Computed values

With GGA-PBE, we obtain for Pb3Si3Sn2 (#6) (ε_biax = -1.6% in the (001) plane) (remark: doubtful) an elastic strain energy of 2.415 meV per atom. Calculations on Cr3MnSi4 (#146) ((0001) plane strained biaxially by +1.6%, remaining dimensions unchanged) with MACE-MPA-0 (machine-learned potential) yield an elastic strain energy of 8.705 meV per atom and an average in-plane normal stress (+ tensile, − compressive) of 6.820 GPa. Calculations on K2BiSbO6 (R3) (-4.5% biaxial strain in the (10-10) plane, other dimensions held) with GGA-PBE yield an elastic strain energy of 32.38 meV per atom and an average in-plane normal stress (+ tensile, − compressive) of -7.205 GPa. Calculations on CoGa5Y (#123) (ε_biax = +3% in the (001) plane) with PET-OMAD-S (machine-learned potential) yield an elastic strain energy of 15.81 meV per atom and an average in-plane normal stress (+ tensile, − compressive) of 4.549 GPa. Calculations on MgO2Zn (#31) (ε_biax = -0.5% in the (001) plane) with GGA-PBEsol yield an elastic strain energy of 0.243 meV per atom and an average in-plane normal stress (+ tensile, − compressive) of -0.620 GPa. Calculations on InGaN2 (Cm) (+0.8% uniaxial strain along [100]) with GFN1-xTB (tight binding) yield an elastic strain energy of 0.332 meV per atom and a uniaxial stress (tension positive) of 0.846 GPa. With MACE-MPA-0 (machine-learned potential), we obtain for CsCl-type CoFe (ε_biax = -3% in the (001) plane) an elastic strain energy of 18.43 meV per atom and an average in-plane normal stress (+ tensile, − compressive) of -7.862 GPa. With GGA-PBE, we obtain for cubic lanthanum aluminate (ε_biax = +0.8% in the (001) plane) an elastic strain energy of 1.640 meV per atom and an average in-plane normal stress (+ tensile, − compressive) of 2.915 GPa. Calculations on CuPt-ordered In2AsSb (R3m) (+1% biaxial strain in the (10-10) plane, other dimensions held) with GGA-PBEsol yield an elastic strain energy of 2.116 meV per atom and an average in-plane normal stress (+ tensile, − compressive) of 1.079 GPa. With PET-OMAD-S (machine-learned potential), we obtain for Cu9NiPt2 (#123) (applied [001]–[100] shear of +1.2%) an elastic strain energy of 0.488 meV per atom and a shear stress of 1.093 GPa. With r²SCAN, we obtain for HfTiS4 (I-4m2) (+1% biaxial strain in the (100) plane) an elastic strain energy of 1.481 meV per atom and an average in-plane normal stress (+ tensile, − compressive) of 1.225 GPa. Calculations on MgO3Zn2 (#8) (under uniaxial strain of +1.6% in the [100] direction) with PET-OMat-S (machine-learned potential) yield an elastic strain energy of 1.209 meV per atom and a uniaxial stress (tension positive) of 1.965 GPa.